Computed values

Task: estimate the r²SCAN+rVV10 result for the band of the skeletal bend at N bonded to two C and Zr (mixed with the Zr-N stretch of N bonded to two C and Zr; one mode per cell) at the reacting site after the step Hf-O-H* + Zr(NMe2)4 → Hf-O-Zr(NMe2)3* + HNMe2 (earlier: HfCl4 binds at O-H and loses Cl as HCl, then H2O replaces the grafted group's Cl with OH, releasing HCl (three times)) on α-cristobalite SiO2(101) with a single-silanol density of 4.9 nm⁻² (supercell cross-section 1.6 nm²) (remark: the product may have lower forms).
Answer: fraction of the band's vibrational character from the assigned motion 28 %